trigonal AlAu₃Sc₂ (space group P-3m1) / r²SCAN / elastic constant (C11): 171 GPa / elastic constant (C12): 104 GPa / elastic constant (C13): 87.7 GPa / elastic constant (C33): 178 GPa / elastic constant (C44): 17.4 GPa / elastic constant (C14): 5.2 GPa
tetragonal Co₂ScB₂C (space group I4/mmm) / r²SCAN / elastic constant (C11): 325 GPa / elastic constant (C12): 177 GPa / elastic constant (C13): 123 GPa / elastic constant (C33): 408 GPa / elastic constant (C44): 70.0 GPa / elastic constant (C66): 155 GPa
orthorhombic AlZn₂BaGe (space group Imm2) / r²SCAN / elastic constant (C44): 50.7 GPa / elastic constant (C55): 57.8 GPa / elastic constant (C66): 37.5 GPa
tetragonal HfBa₄As₄ (space group P4₂/nmc) / r2SCAN+rVV10 / elastic constant (C11): 60.1 GPa / elastic constant (C12): 35.2 GPa / elastic constant (C13): 29.6 GPa / elastic constant (C33): 56.7 GPa / elastic constant (C44): 15.9 GPa / elastic constant (C66): 30.2 GPa